gamma-magnesium dihydride (Pbcn, #60); r²SCAN; elastic constant (C44) 36.6 GPa; elastic constant (C55) 40.5 GPa; elastic constant (C66) 42.3 GPa
monoclinic K3Pr2ErTe6 (C2/m, #12); r²SCAN+rVV10 shifted to the HSE06 gap; refractive index at 589 nm (perpendicular to the ab plane) 2.60; refractive index at 589 nm (along b) 2.95; refractive index at 589 nm (along a) 2.95
half-Heusler TiNiSi; HSE; calculated band gap 1.03 eV
hexagonal ScNi6Si4 (P-6m2, #187); r²SCAN; reflectance (450 nm) 44 %; reflectance (550 nm) 49 %; reflectance (633 nm) 50 %; reflectance (650 nm) 50 %
PuMnRuSi2 (I-4m2); r²SCAN; states at the Fermi level per eV per atom of its element (Pu 6d) 0.49; states at the Fermi level per eV per atom of its element (Pu 5f) 1.26; states at the Fermi level per eV per atom of its element (Mn 3d) 0.37; states at the Fermi level per eV per atom of its element (Ru 4d) 0.55; states at the Fermi level per eV per atom of its element (Si 3p) 0.17
Fe2Pd4Au3 (C2/m); r²SCAN; volume 15.3 Å³ per atom
orthorhombic SrAu10Ge2 (Fmmm, #69); r²SCAN; interband ε2 (0.5 eV) 94; interband ε2 (0.75 eV) 73; interband ε2 (1 eV) 48; interband ε2 (1.25 eV) 40; interband ε2 (1.5 eV) 28; interband ε2 (2 eV) 17
rhombohedral FrAmF6 (R-3, #148); r²SCAN; electron density of states mass 18 m_e; effective density of conduction states at 300 K 1.9e+21 per cm³; distance to the next conduction band of its spin 0.13 eV; distance to the conduction bottom of the other spin 1.59 eV; hole density of states mass 43 m_e; effective density of valence states at 300 K 7.1e+21 per cm³
cubic SrBi3 (Pm-3m, #221); r²SCAN+rVV10 (remark: metallic, and in good metals electrons carry most of the heat); electronic thermal conductivity by Wiedemann Franz at 300 K (r2SCAN) 17 W/(m K); bulk over shear modulus 3.38; longitudinal sound speed 2.68 km/s; transverse sound speed 1.24 km/s; mean sound speed 1.39 km/s; Debye temperature 131 K; minimum lattice thermal conductivity 0.29 W/(m K)
rhombohedral ScHf3Al8 (R3m, #160); r²SCAN; unscreened plasma energy of free electrons 2.52 eV; lowest plasmon 16.61 eV; sunlight absorbed by an opaque piece 40 %; daylight through a 10 nm film 13 %; width of hyperbolic range 0.00 eV; mean interband ε2 from 800 to 2500 nm 38
ZnCl2 (I-42d); r²SCAN+rVV10; mean Bader basin volume (Zn) 12.4 Å³; mean Bader basin volume (Cl) 29.8 Å³
FeGeSi30 (P1); r²SCAN; shear modulus 63.5 GPa; Young's modulus 156 GPa; Poisson ratio 0.23; density 2.51 g/cm³; hydrostatic bulk modulus 95.9 GPa; universal anisotropy index 0.25